Ti5V3C2N2(010) (Cm), 10.2 Å slab
functional: DFT-r2SCAN
workfunction: 3.88 eV